Simulation summary

Ag5CuSn6 in No. 164, -1.5% biaxial strain in the (0001) plane, other dimensions held; DFT (LDA) (remark: doubtful); strain energy: 6.678 meV/atom
K3TaNb2O9 in No. 8, -2% biaxial strain in the (100) plane; MACE-MPA-0 (machine-learned potential); strain energy: 7.544 meV/atom; mean in-plane stress (negative in compression): -5.058 GPa
Pt3Zn3Sn2 in No. 187, +3% biaxial strain in the (0001) plane, other dimensions held; PET-OMat-S (machine-learned potential); strain energy: 14.68 meV/atom; mean in-plane stress (negative in compression): 3.996 GPa
diopside (CaMgSi2O6) in C2/c, +2% biaxial strain in the (001) plane; rigid-ion Morse (force field); strain energy: 5.073 meV/atom; mean in-plane stress (negative in compression): 3.391 GPa